We ran rev-vdW-DF2 on WMoP2I2 (P-6m2) and found that its volume is 21 Å³/atom.

When Mn3Ni2Si (Fd-3m) (+1.5% (001) biaxial strain, out-of-plane dimension fixed) is calculated with r2SCAN+rVV10, the magnetic moment is 2.0 μB/atom.

When CoCrO4 (cobalt chromate) (Cmcm) is calculated with DFT-PBE, the magnetic moment is 0.1 μB/atom.

When Hf2TiCN2 (I4mm) (+1% (001) biaxial strain) is calculated with DFT-PBEsol, the strain normal to the (001) plane is -0.390 %.

When InNbS2Se2 (P3m1) is calculated with DFT-PBE, the density of states within about 0.2 eV of the Fermi level is 0.886 states/eV per atom.

When SbTaCl8 (Cmmm) is calculated with PBE+D3(BJ), the volume is 27 Å³/atom.

We ran DFT-PBEsol on Y5GaN6 (P-6m2) and found that its volume is 16 Å³/atom.

When Sn2FeNbO6 (Pmm2) is calculated with rev-vdW-DF2 (remark: doubtful: the gap is so narrow that the bands may be crossed or inverted), the computed band gap is 0.1 eV.

When Mn2NiGaN (P4/mmm) (under +5.4% shear between [001] and [100]) is calculated with vdW-DF-cx, the magnetic moment is 0.6 μB/atom.

We ran DFT-PBEsol on rock salt neodymium monosulfide (-1.2% uniaxial deformation along [001]) and found that its density of states within about 0.2 eV of the Fermi level is 1.067 states/eV per atom, its mean Fermi velocity is 2.073 10⁵ m/s, its spin polarisation near the Fermi level is 79.16 % and its largest spin moment on one atom is 3.790 μB.

We ran SCAN on CuAl2 (I4/mmm) (+2.4% biaxial strain in the (001) plane) and found that its density of states within about 0.2 eV of the Fermi level is 0.372 states/eV per atom and its mean Fermi velocity is 10.99 10⁵ m/s.

We ran MACE-MPA-0 (machine-learned potential) on VNb2TaO8 (Pm) and found that its lowest optical phonon at the zone centre (negative if imaginary) is 44.20 cm⁻¹.